DFT results

Task: estimate the HSE06 on r2SCAN geometries result for a Ga atom (bonded to 4 O; 3.26 Å from the defect) at interstitial H (charge -1; as a hydroxyl; nearest metals In at 2.5 Å, Zn at 2.5 Å, In at 2.8 Å, Ga at 2.9 Å and In at 3.0 Å) in a-InGaZnO4 (low density, 4.75 g/cc) (remark: such values missed their lab check; a learned potential made the glass; metals trap two of the electrons, and in HSE06 such forms are almost never as stable as charge +1).
Answer: C_Q (e²qQ/h) of ⁷¹Ga 11.4 MHz